c-BN, vacancy–C defect pair (V_B–C_N), q = 0, C3v | PBEsol at r²SCAN's lattice | average C–B bond length over 3 bonds to the defect C 1.555 angstrom